Computed values

formula; symmetry; case; method; remark; result
ordered K₀.₅Na₀.₅MnO₂; P2₁/m, no. 11; -; r2SCAN+U+rVV10; -; net moment 0.00 μB/atom
Sc₂O₂(SO₄); I-42m, no. 121; -; G0W0 with the Bethe-Salpeter equation (from r2SCAN); estimated for the indirect exciton, with the direct one at 6.53 eV; calculated optical gap by G0W0 and the Bethe-Salpeter equation 6.10 eV
Sm₃Fe₄ThO₁₂; P1, no. 1; -; DFT-HSE06; 4f moments left out; "largest atomic moment 3.96 μB; magnetisation 0.05 T; lead of parallel spins over the best other order -152 meV per magnetic atom"
FeCo3P4; Pmc21; -; DFT-PBE; -; net moment 0.00 μB/atom
CsTlO₂; Pbca, no. 61; -; r2SCAN+rVV10; -; energy of formation -1.14 eV/atom
LiAg3Mn2O6; C2/m; -; r2SCAN+U; -; energy of formation -1.40 eV/atom
Pr₃MnBi₅; P6₃/mcm, no. 193; double counting: fixed, kelvin: 600; PBEsol+DMFT at 600 K with a fixed double counting, paramagnetic; "4f levels left out; 4f moments left out"; "paramagnet's gap by DMFT 0.0 eV; paramagnet's largest lasting local moment along one axis by DMFT 3.7 μB; largest instantaneous local moment along one axis by DMFT 3.80 μB"
MgAu₂Sn₃; P-4m2, no. 115; -; DFT-r2SCAN; -; "density 9.06 g/cm³; energy above competing phases 19 meV/atom; cohesive energy 3.32 eV/atom; states at Fermi level 0.35 per eV per atom"